Relaxed structures from a DFT study of the recoil ejection of Br from the surface of initially bare Al(110), then modified (added Br: 17.8 per nm²)

They can include metastable forms, forms that only their symmetry keeps from distorting, and reference structures, such as a clean host or a free molecule. Many lattices were held, and may come from another functional. Learned potentials proposed many of the starting structures, and made any amorphous part.

A slab (64 Al and 16 Br atoms), relaxed in r2SCAN with the first 24 atoms held:
80
Lattice="11.281 0 0 0 7.9769 0 0 0 29.5" pbc="T T F"
Al 1.41 1.994 2
Al 4.23 1.994 2
Al 7.051 1.994 2
Al 9.871 1.994 2
Al 1.41 5.983 2
Al 4.23 5.983 2
Al 7.051 5.983 2
Al 9.871 5.983 2
Al 0 0 3.41
Al 2.82 0 3.41
Al 5.641 0 3.41
Al 8.461 0 3.41
Al 0 3.988 3.41
Al 2.82 3.988 3.41
Al 5.641 3.988 3.41
Al 8.461 3.988 3.41
Al 1.41 1.994 4.82
Al 4.23 1.994 4.82
Al 7.051 1.994 4.82
Al 9.871 1.994 4.82
Al 1.41 5.983 4.82
Al 4.23 5.983 4.82
Al 7.051 5.983 4.82
Al 9.871 5.983 4.82
Al -0.001 0.001 6.267
Al 0.001 3.987 6.265
Al 2.813 3.996 6.268
Al 5.648 3.999 6.256
Al 8.457 3.99 6.268
Al 2.811 7.969 6.267
Al 5.645 7.962 6.261
Al 8.457 7.972 6.264
Al 1.4 1.996 7.74
Al 4.235 1.997 7.697
Al 7.052 1.991 7.71
Al 9.864 1.993 7.702
Al 4.228 5.975 7.738
Al 9.876 5.981 7.692
Al 1.411 5.983 7.751
Al 7.057 5.978 7.753
Al 11.278 0.005 9.135
Al 0.011 3.988 9.137
Al 8.453 3.99 9.139
Al 8.445 7.965 9.129
Al 2.858 3.973 9.243
Al 5.6 4.007 9.213
Al 5.609 7.934 9.221
Al 2.861 7.967 9.212
Al 4.315 1.984 10.51
Al 7.091 2.006 10.493
Al 1.359 1.986 10.599
Al 7.1 5.942 10.617
Al 1.382 5.996 10.588
Al 9.883 5.984 10.6
Al 9.856 2.033 10.67
Al 4.248 5.965 10.654
Al 8.451 0.027 11.924
Al 11.189 7.971 11.943
Al 8.51 4.014 12.027
Al 11.27 4.015 11.971
Br 3.568 1.741 12.695
Br 3.946 5.653 13.313
Br 6.707 3.42 13.72
Br 6.76 7.885 13.76
Br 0.997 3.881 14.24
Br 1.049 7.7 14.189
Br 9.328 5.603 14.456
Br 9.576 1.784 14.74
Al 5.963 1.655 15.384
Al 4.362 5.624 15.756
Br 4.106 0.076 15.885
Br 4.088 3.191 15.872
Al 11.186 0.827 16.028
Al 11.001 5.106 16.075
Br 6.324 5.603 16.91
Br 2.063 5.626 16.998
Br 7.11 1.607 17.314
Br 10.159 7.161 17.337
Br 1.429 1.648 17.448
Br 10.048 3.82 17.682
